DFT (r2SCAN) run on monoclinic Na4MgSi2Se6 (No. 5), (11-1) face finished: surface energy = 0.35 J/m2
DFT (r2SCAN) run on tetragonal CaTi2Bi2O (No. 123) finished: density = 7.07 g/cm³, energy above competing phases = 54 meV/atom, cohesive energy = 4.44 eV/atom, states at Fermi level = 0.24 per eV per atom
DFT (r2SCAN) run on orthorhombic CeNi4Ga (No. 65) (remark: the magnetic order is undecided) finished: net moment = 0.00 μB/atom
DFT (r2SCAN) run on orthorhombic Sr3Ni2Cu4P6 (No. 71) finished: shear modulus = 50 GPa, Young's modulus = 126 GPa